With rMS-RPBEl, we obtain for a tungsten substitutional on vanadium (site 1 of 2) in TiTaV2O6 (R3) (substituted fraction x = 1/8) (remark: doubtful: the average over energy may be far from the value at the Fermi level itself, and can even change the other way) a DOS within ~0.4 eV of EF of 0.297 states/eV per atom.

Calculations on a neutral Zr vacancy (site 2 of 4) in Hf3Zr4CN6 (P1) (28-atom cell) with TASK yield a DOS within ~0.4 eV of EF of 0.233 states/eV per atom.

Calculations on Ta6GeSe11 (P31m) (middle dopant–dopant configuration) with HSE06+D3(BJ) yield a DOS within ~0.4 eV of EF of 0.551 states/eV per atom.

With MGGAC, we obtain for the neutral iron vacancy (site 2 of 2) in LaFe2Si (R3m) (32 atoms/cell) a DOS within ~0.4 eV of EF of 0.690 states/eV per atom, a spin polarization around the Fermi energy of -32.98 % and a max. atomic spin moment ms of 2.689 Bohr magnetons.

With DFT-r2SCAN, we obtain for LaRhSn2 (P21/m) a DOS within ~0.4 eV of EF of 0.394 states/eV per atom.

Calculations on HfCr6P4 (P-6m2) with DFT-PBEsol yield a DOS within ~0.4 eV of EF of 1.044 states/eV per atom.

Calculations on a neutral Ge vacancy in Ti3Mo3Ge2Si (P31m) (27-atom cell) with DFT-PBEsol yield a DOS within ~0.4 eV of EF of 0.741 states/eV per atom.

Calculations on the neutral palladium vacancy (site 2 of 7) in Pt5Pd7 (Cm) (36 atoms/cell) with DFT-PBEsol yield a DOS within ~0.4 eV of EF of 1.559 states/eV per atom.

With DFT-HSE06, we obtain for the neutral lithium vacancy (next to 4 Li and 4 Tl) in Li3Tl (Fm-3m) (32 atoms/cell) a DOS within ~0.4 eV of EF of 0.341 states/eV per atom.

With DFT-r2SCAN, we obtain for a tin substitutional on aluminum (site 1 of 3) in AgAl5 (P4/mmm) (substituted fraction x = 1/20) (remark: doubtful) a DOS within ~0.4 eV of EF of 0.329 states/eV per atom.

Calculations on iron disilicide (P4/mmm) with OFR2 yield a DOS within ~0.4 eV of EF of 0.423 states/eV per atom.

With DFT-r2SCAN, we obtain for a germanium substitutional on carbon (next to 3 Hf and 3 V) in Hf2VC3 (P-3m1) (substituted fraction x = 1/12) a DOS within ~0.4 eV of EF of 0.328 states/eV per atom.

Calculations on CrMnCoSi (F-43m) with DFT-PBEsol (remark: doubtful) yield a DOS within ~0.4 eV of EF of 0.475 states/eV per atom, a spin polarization around the Fermi energy of 48.51 % and a max. atomic spin moment ms of 2.411 Bohr magnetons.

Calculations on a hafnium substitutional on zirconium in Mg2ZrRh4Ge (P4/mmm) (substituted fraction x = 1/4) with DFT-r2SCAN yield a DOS within ~0.4 eV of EF of 0.274 states/eV per atom.

With rSCAN, we obtain for Ti3Fe3As2P (P-6) a DOS within ~0.4 eV of EF of 0.711 states/eV per atom.

With MS1, we obtain for a cadmium substitutional on manganese in AlB2-type manganese diboride (substituted fraction x = 1/8) a DOS within ~0.4 eV of EF of 0.212 states/eV per atom, a spin polarization around the Fermi energy of -3.68 %, a net magnetic moment of the simulation cell (spin only) of 4.425 Bohr magnetons and a max. atomic spin moment ms of 3.419 Bohr magnetons.

With r2SCAN+D3(BJ)-ATM, we obtain for neutral antisite rhodium on the vanadium sublattice in V2Rh9Al (P4/mmm) (48 atoms/cell) a DOS within ~0.4 eV of EF of 0.805 states/eV per atom.

With DFT-r2SCAN, we obtain for ZrAu (P4/nmm) a DOS within ~0.4 eV of EF of 0.509 states/eV per atom.

Calculations on ScMn4P2 (P42/mnm) with r2SCAN-L yield a DOS within ~0.4 eV of EF of 0.872 states/eV per atom.

With DFT-PBEsol, we obtain for FeCo5Ge3 (P63/mcm) a DOS within ~0.4 eV of EF of 1.027 states/eV per atom, a spin polarization around the Fermi energy of -27.33 % and a max. atomic spin moment ms of 2.449 Bohr magnetons.

Calculations on Mn substituting for Ni (4-fold site) in CaLa2Ni4Ga2 (C2/m) (1 in 12) with SOGGA yield a DOS within ~0.4 eV of EF of 0.704 states/eV per atom, a spin polarization around the Fermi energy of -5.23 %, a net magnetic moment of the simulation cell (spin only) of 3.221 Bohr magnetons and a max. atomic spin moment ms of 3.163 Bohr magnetons.

Calculations on WMoCuAl5 (P4/mmm) with DFT-PBEsol yield a DOS within ~0.4 eV of EF of 0.189 states/eV per atom.

With rev-vdW-DF2, we obtain for Ti3Mo2Si3C8 (P3m1) a DOS within ~0.4 eV of EF of 0.351 states/eV per atom.

With DFT-HSE06, we obtain for In substituting for Si (8-fold site) in Sc2Pt4AlSi3 (P-4m2) (1 in 12) a DOS within ~0.4 eV of EF of 0.404 states/eV per atom.